HSE06 run on Gd2S3-type Sc2O3 [Pnma] finished: theoretical band-gap energy = 4.0 eV [expt.: Sc2O3 (Ia-3): band gap 6.0 eV (approximate)]
r²SCAN run on zinc telluride [F-43m], at 2 GPa finished: theoretical band-gap energy = 2.0 eV [expt.: ZnTe (cubic, F-43m) at ambient pressure: band gap 2.25 eV (300 K)]
r²SCAN run on AlBGa3P5 [R3m], -2.25% strain along [11-20], no Poisson relaxation finished: theoretical band-gap energy = 1.0 eV
HSE06 run on C4Ge2Pb3Sn3 [Cm] finished: theoretical band-gap energy = 0.0 eV
DD-r²SCANH run on silicon dioxide [P21/c], (100) biaxial strain, ε_∥ = +1.5%, ε_⊥ = 0 finished: theoretical band-gap energy = 10.5 eV [expt.: unstrained SiO2 (phase not stated): band gap 8.95 eV]
M08-HX run on Ag3NaSe4Zr [P-43m], under biaxial strain of -1% in the (111) plane finished: theoretical band-gap energy = 4.3 eV
BEEF-vdW run on Zr2SnPtSe8 [P3m1], +3% biaxial strain in the (0001) plane finished: theoretical band-gap energy = 0.2 eV
HSE06 run on Hf2Co [I4/mcm] finished: theoretical band-gap energy = 0.0 eV [expt.: Hf2Co (E9_3, Fd-3m): band gap 0 eV (a metal, no gap)]